First-principles data

compound	functional	remark	result
cubic BaF₂(111) on top of cubic BaO(100)	r2SCAN+rVV10	-	work of separation 0.540 J/m²; shortest distance across 2.68 Å; interface dipole 0.415 eV
Pm-3m ScPt3(100) on Fm-3m CaS(100)	r2SCAN+rVV10	this method failed a lab check: work of separation	work of separation 1.62 J/m²
P21/c SrNb2O6(010) on F-43m CdTe(110)	r2SCAN+rVV10	-	work of separation 0.427 J/m²; shortest distance across 2.32 Å; interface dipole -0.564 eV
tetragonal ZnIn₂Te₄(100) on top of cubic InP(110)	r2SCAN+rVV10	-	work of separation 0.453 J/m²; shortest distance across 2.48 Å; interface dipole 0.268 eV
tetragonal BaZrN₂(001) on top of cubic Ge(110), lattice match 2	r2SCAN+rVV10	-	work of separation 0.619 J/m²; shortest distance across 3.60 Å; interface dipole -2.73 eV
cubic Al(111) on top of hexagonal HfB₂(0001)	r2SCAN+rVV10	-	work of separation 3.64 J/m²; shortest distance across 2.75 Å; contact potential -0.803 eV
rhombohedral Pt₃Te₄(0001) on top of tetragonal Hf₃Te₂(001)	r2SCAN+rVV10	-	work of separation 0.366 J/m²; shortest distance across 3.54 Å; contact potential 0.688 eV
monoclinic Bi₂Se₃O₁₀(100) on top of cubic MgS(100)	r2SCAN+rVV10	-	work of separation 0.422 J/m²; shortest distance across 2.03 Å; interface dipole 0.655 eV